Computed values

| crystal | symmetry | method | energy of formation [eV/atom] |
|---|---|---|---|
| PtSnTe4 | C2/m | optB88-vdW | -0.19 |